CaCu4Sn2 (space group I4/mcm) by r2SCAN → electric field gradient Vzz at Ca 3.37 ×10²¹ V/m², quadrupole asymmetry parameter for calcium 0.00, size of the Ca NMR quadrupolar coupling CQ 3.32 MHz, highest Ca NQR frequency 0.712 MHz, electric field gradient Vzz at Cu -2.13 ×10²¹ V/m², quadrupole asymmetry parameter for copper 0.37
RbLiCrO4 (space group P31c) by r2SCAN → electric field gradient Vzz at Rb -3.36 ×10²¹ V/m², quadrupole asymmetry parameter for rubidium 0.00, size of the Rb NMR quadrupolar coupling CQ 10.9 MHz, highest Rb NQR frequency 5.43 MHz, electric field gradient Vzz at Li 0.032 ×10²¹ V/m², quadrupole asymmetry parameter for lithium 0.00
tetragonal SrC2 (space group I4/mmm) by r2SCAN → electric field gradient Vzz at Sr -6.15 ×10²¹ V/m², quadrupole asymmetry parameter for strontium 0.00, size of the Sr NMR quadrupolar coupling CQ 45.3 MHz, highest Sr NQR frequency 7.56 MHz, electric field gradient Vzz at C -7.14 ×10²¹ V/m², quadrupole asymmetry parameter for carbon 0.00
O6PoSr2Zn (space group C2/m) by r2SCAN → electric field gradient Vzz at Sr -4.17 ×10²¹ V/m², quadrupole asymmetry parameter for strontium 0.51, size of the Sr NMR quadrupolar coupling CQ 30.7 MHz, highest Sr NQR frequency 5.02 MHz, electric field gradient Vzz at Zn 0.49 ×10²¹ V/m², quadrupole asymmetry parameter for zinc 0.08